compound  symmetry  case  method  remark  result
intermetallic EuPd2  Fd-3m, No. 227  -  PBEsol  doubtful  DOS within ~0.4 eV of EF 1.449 states/eV per atom; spin polarisation in the vicinity of the Fermi level 69.28 %
NbC  Immm  -  WC  -  DOS within ~0.4 eV of EF 0.359 states/eV per atom
intermetallic TaNbAl6  C2/m, No. 12  neutral antisite Nb on the Al sublattice (next to 8 Al, 3 Nb and 1 Ta), 24-atom cell  PBEsol  -  DOS within ~0.4 eV of EF 0.330 states/eV per atom
MoSiC2  P3m1, No. 156  Nb-on-Mo substitution, 25% Nb  WC  -  DOS within ~0.4 eV of EF 0.305 states/eV per atom
intermetallic KIn2Ga2  I4/mmm, No. 139  -  PBEsol  -  DOS within ~0.4 eV of EF 0.304 states/eV per atom
Hf2SeTe3  P3m1, No. 156  neutral Te-site vacancy (site 3 of 3), 24-atom cell  SCAN  -  DOS within ~0.4 eV of EF 0.237 states/eV per atom
Ga4PAsSb2  P1, No. 1  neutral antisite Ga on the Sb sublattice (site 1 of 2), 32-atom cell  PBEsol  -  DOS within ~0.4 eV of EF 0.153 states/eV per atom
cobalt nickel silicide (Co3NiSi8)  Fmmm, No. 69  Fe-on-Co substitution (site 2 of 2), 1 in 6  r2SCAN+rVV10  -  DOS within ~0.4 eV of EF 0.308 states/eV per atom
MgMn6AlGa2As3  P-6m2, No. 187  -  LDA  -  DOS within ~0.4 eV of EF 0.752 states/eV per atom; spin polarisation in the vicinity of the Fermi level 12.74 %; largest single-site spin moment (m_max) 1.877 μ_B
PdSe2  Pa-3  -  revPBE  -  DOS within ~0.4 eV of EF 0.563 states/eV per atom
NiB (nickel monoboride)  Cmcm, No. 63  neutral N at an interstitial site, 24-atom cell  LDA  -  DOS within ~0.4 eV of EF 0.350 states/eV per atom
AuCuSn2  R3  -  revPBE  -  DOS within ~0.4 eV of EF 0.358 states/eV per atom